Computed values

At the PBE0-D3(BJ)//ωB97X-D3(BJ) level, electron-impact cracking of SiHBr gas to SiBr⁺ + H + 2e⁻ (remark: not checked against measurements) shows a thermodynamic threshold (T = 0 K) of 10.31 eV.